DFT results

Calculations on the aluminum-vacancy pair (Al(Ga)–Va(Ga)) in gallium nitride (charge -1, spin 1, about C1 symmetry, nucleus: Ga with 4 N at 1.92 to 1.95 Å, 1.93 Å from the atom with the most spin) with DFT-HSE06 yield a quadrupole coupling eQVzz/h of ⁶⁹Ga of -13.7 MHz, a field-gradient asymmetry η of 0.65, a net spin on the atom (in its Voronoi cell) of -0.003 electrons, a net s spin on the atom (in its PAW sphere) of -0.005 electrons, a net p spin on the atom (in its PAW sphere) of -0.011 electrons and a net d spin on the atom (in its PAW sphere) of 0.010 electrons.